Simulation summary

PBEsol predicts that Mo₂HfSe₈ (P3̄m1) (remark: doubtful: it includes the strain energy of another functional's geometry) has an E_form of -0.14 eV/atom.
PBEsol predicts that Ni₂ZrSi₂ (I4/mmm) (-2% biaxial strain in the (100) plane) has a D(E) averaged from about 0.2 eV below to about 0.2 eV above EF of 0.546 states/eV per atom, an E_strain of 11.11 meV/atom and a mean biaxial stress (tension positive) of -6.889 GPa.
HSE06 predicts that CuMn₂Hf (P4/mmm) has a net magnetization of 1.54 μB/atom.
OFR2 predicts that CuYS₂ (Pnma) has a calculated band-gap energy of 1.82 eV.